{"compound": "the reaction WOCl4* → WOCl3* + Cl* on W(110)", "method": "RPBE//rev-vdW-DF2", "remark": "this method puts whole depositions too far uphill", "reaction energy (each species adsorbed separately) [eV]": -1.40}
{"compound": "gas-phase dissociative electron attachment e⁻ + Hmmp → CH3OCH2C(CH3)2⁻ (as loosely held pieces) + OH", "system": "parent molecule: 1-methoxy-2-methyl-2-propanol", "method": "CCSD(T)//ωB97X-D3(BJ)", "remark": "not checked against measurements", "thermochemical threshold energy at 0 K [eV]": 2.99}
{"compound": "elementary step CH3N(CH)CCH2* → CH3N(CH)CCH* + H* at the Al/Co-terminated (110) surface of CoAl", "method": "harmonic transition-state theory on rev-vdW-DF2", "remark": "this method missed its lab check on barriers", "log10 of the forward rate constant in s⁻¹ (200 °C)": 10.9, "log10 of the forward rate constant in s⁻¹ (300 °C)": 11.3, "log10 of the forward rate constant in s⁻¹ (400 °C)": 11.6, "log10 of the backward rate constant in s⁻¹ (300 °C, per site at unit coverages)": 4.2}
{"compound": "ferroelectric orthorhombic hafnium oxide", "system": "F_{O}, charge 0, spin 1/2, on the O site with 3 Hf at a mean 2.10 Å, about C1 symmetry, nucleus: Hf with 7 O at 2.06 to 2.25 Å, 3.16 Å from the atom with the most spin", "method": "DD-PBE0 on HSE06 geometries", "remark": "this charge is never the stable one; the electron may be partly the host's own", "net spin on the atom (in its Voronoi cell) [electrons]": 0.215}
{"compound": "transfer of one nitrogen atom from adsorbed NHN to the Mo/N-terminated β-Mo2N(001) surface to leave adsorbed NH", "method": "optB88-vdW//rev-vdW-DF2", "remark": "not checked against measurements", "reaction energy (each species adsorbed separately) [eV]": -1.37}
{"compound": "ionizing electron–TeO(OH)2 collision in the gas phase that yields the TeO(OH) cation, a neutral OH fragment and 2 free electrons", "method": "PBE0-D3(BJ)//ωB97X-D3(BJ)", "remark": "not checked against measurements", "thermochemical threshold energy at 0 K [eV]": 11.88}
{"compound": "dissociation of an isolated CF4 molecule into CF3 and F⁻ upon capture of a free electron", "method": "ωB97M-V//ωB97X-D3(BJ)", "remark": "not checked against measurements", "thermochemical threshold energy at 0 K [eV]": 2.26}
{"compound": "PH3 adsorbed on hydroxylated hexagonal La2O3(0001), with 10.0 OH per nm²", "system": "coverage 0.83 per nm², intact", "method": "ωB97M-V//r2SCAN+rVV10", "remark": "not checked against measurements; one of several forms of this termination; the surface is metastable, as it has a lower form; a bond of the surface opens", "adsorption energy (negative if bound) [eV]": -0.37}
{"compound": "one Hf atom on free-standing monolayer 1H-TaS2 with one S vacancy in the upper face", "system": "at the transition state for passing through", "method": "rev-vdW-DF2", "height above the sheet's mid-plane [Å]": 1.19, "Bader charge of Hf [e]": 1.75, "Hirshfeld moment of Hf [μB]": 0.00, "net spin moment [μB]": 0, "shortest Hf-S distance [Å]": 2.46, "shortest Hf-Ta distance [Å]": 2.73}
{"compound": "amorphous 1:4:1 indium-gallium-zinc oxide", "system": "O atom (bonded to 4 Ga; 3.18 Å from the defect) at an O vacancy holding one H (charge +1; as H on metal; the missing O was bonded to 3 Ga; nearest metals Ga at 1.8 Å, Ga at 2.0 Å, Ga at 2.2 Å, Ga at 3.1 Å and Zn at 3.1 Å)", "method": "r2SCAN", "remark": "such values missed their lab check; a learned potential made the glass", "quadrupole coupling C_Q of ¹⁷O [MHz]": -3.04, "field-gradient asymmetry η": 0.06}
{"compound": "the first transition state in the aqueous oxidation of the Si-Si bond of SiH2(OH)-Si(SiH3)(GeH3)2 (a cluster model of SiGe) by HO2⁻", "system": "3 further explicit waters, etchant at 1 mol/L, multistep oxidation; at this point: Si-O forms", "method": "B3LYP-D4/C-PCM", "Si-Si distance (bond to the leaving group) [Å]": 2.351, "magnitude of the imaginary frequency [cm-1]": 75, "Si-O distance (forming bond) [Å]": 2.377, "angle between the forming bond and the bond to the leaving group [degrees]": 84}
{"compound": "an isolated pair of neutral Ar and Mn atoms", "system": "lowest electronic state found, relative to the separate atoms", "method": "scalar-relativistic CCSD(T)", "remark": "not checked against measurements", "interaction energy (2 Å apart) [eV]": 2.382, "interaction energy (2.2 Å apart) [eV]": 1.403, "interaction energy (2.4 Å apart) [eV]": 0.874, "interaction energy (2.6 Å apart) [eV]": 0.557, "interaction energy (2.8 Å apart) [eV]": 0.354, "interaction energy (3 Å apart) [eV]": 0.220}
{"compound": "reaction RhCp(CO)2* → RhCp(CO)* + CO* on Rh(111) precovered with 5.7 NH per nm²", "system": "lateral cell area: 1.57 nm²", "method": "optB88-vdW//rev-vdW-DF2", "remark": "the same calculation in rev-vdW-DF2 missed its lab check on clean surfaces' barriers", "activation barrier from the adsorbed reactant [eV]": 0.30, "energy of the transition state relative to the gas-phase reactant [eV]": -2.19, "energy of the transition state less that on the clean surface, both relative to the gas [eV]": 0.94}
{"compound": "reaction Ru(C2H5)Cp(CO)2* + O* → Ru(C2H5)(CO)2* + cyclo[CH(O)CHCHCHCH]* on Ru(0001)", "method": "rev-vdW-DF2", "remark": "this method missed its lab check; only an estimate, as no saddle converged", "activation barrier from the separately adsorbed reactants [eV]": 1.82}
{"compound": "hexagonal beryllium oxide", "space_group": "No. 186", "system": "IDB* configuration of the (10-10) inversion domain boundary, spacing between periodic images d = 30 Å", "method": "TASK on r2SCAN geometries", "remark": "not checked against measurements; a shift away from the gap comes only from the repetition", "calculated band gap narrowing [eV]": 0.047, "valence band edge relative to the perfect crystal's [eV]": 0.048, "conduction band edge relative to the perfect crystal's [eV]": 0.001}
{"compound": "monoclinic ZrO2(-111) hydroxylated to 4.5 bridged OH groups/nm²", "system": "surface Zr atom (bonded to 6 O, and to O of the adsorbate; 1.6 Å below the adsorbate-free surface's top heavy atom) beside intact adsorbed Mo(CO)6, adsorbed at an areal density of 0.75/nm²", "method": "r2SCAN on r2SCAN+rVV10 geometries", "Bader charge of Zr (ground state) [e]": 2.63, "Bader charge of Zr (with the core hole, counting its charge) [e]": 2.69}
{"compound": "monoclinic IGZO", "space_group": "No. 10", "system": "P_{O}, Ga and Zn ordered in rows, charge +2, spin 1/2, on the O site with 2 Ga and 2 Zn at a mean 2.03 Å, about C1 symmetry, nucleus: O with 2 Ga at 1.94 to 1.96 Å and 2 Zn at 1.99 to 2.07 Å, 3.26 Å from the atom with the most spin", "method": "DD-PBE0 on HSE06 geometries", "remark": "this charge is never the stable one", "isotropic ¹⁷O hyperfine coupling a [MHz]": -22.5, "axial ¹⁷O hyperfine coupling b (A∥ = a + 2b) [MHz]": -8.00, "quadrupole coupling eQVzz/h of ¹⁷O [MHz]": 3.12, "net spin on the atom (in its Voronoi cell) [electrons]": 0.048}
{"compound": "step NH3* + Cl* → NH2* + HCl* on the Al-terminated γ-TiAl(110) surface", "method": "rev-vdW-DF2", "remark": "not checked against measurements", "reaction energy (each species adsorbed separately) [eV]": 0.95}
{"compound": "rutile cell of 16 TiO2 formula units in which 1 Y and 1 Ta occupy Ti sites", "system": "stress-free Cm structure, most stable atomic arrangement found", "method": "r2SCAN+rVV10", "remark": "not checked against measurements; the rutile cell can't hold a distortion that may lower it", "share of O in the valence band edge": 0.97, "share of Ti in the conduction band edge": 0.87, "share of Ta in the conduction band edge": 0.07, "share of O in the conduction band edge": 0.06}
{"compound": "an extra Al atom in amorphous Ti42Si8N50", "system": "relaxed from the largest voids, mean over sites", "method": "PBEsol on r2SCAN geometries", "remark": "the same calculation in r2SCAN missed its lab check; a learned potential made the glass; single hops understate the barrier to diffusion", "barrier of the easiest single hop [eV]": 1.25, "solution energy at the easiest hop's saddle (against bulk Al) [eV]": 0.67}
{"compound": "the D513 Ni2Al3(11-20) / 7.4 Cl atoms per nm² / D513 Ni2Al3(11-20) junction", "system": "listed from the bottom up, close-packed rows parallel", "method": "PBEsol", "remark": "the same calculation in r2SCAN missed its lab check; an idealized interface; a lower structure may exist", "work of separation (at the weakest cut) [J/m²]": 0.96}
{"compound": "C + Cu system (two neutral atoms in free space)", "system": "lowest state found, referenced to the free atoms", "method": "scalar-relativistic MP2", "remark": "not checked against measurements", "interaction energy (1.5 Å apart) [eV]": -1.485}
{"compound": "B in place of one Ti atom 0.2 Å below the TiN(100) surface", "system": "off-site relaxation of B", "method": "rev-vdW-DF2", "remark": "run without spin, though it may be magnetic", "height of B above the clean surface's top atoms [Å]": -0.47, "displacement of B from the lattice site [Å]": 0.83, "distance from B to the nearest N [Å]": 1.49, "Bader charge of B [e]": 2.02, "largest displacement of a host atom [Å]": 0.29}
{"compound": "perovskite polymorph of PbTiO3", "system": "(001)-oriented film under +1% biaxial strain, Amm2 phase, pseudocubic axes with a ≤ b", "method": "PBEsol", "remark": "the same calculation in PBEsol on the r2SCAN+rVV10 structure missed its lab check", "optical permittivity along a": 7.21, "optical permittivity along b": 7.21, "optical permittivity along c": 7.62}